CaLaRu2Ge2 (Pmma) / DFT (r2SCAN) / mean atomic volume 21.5 Å3/atom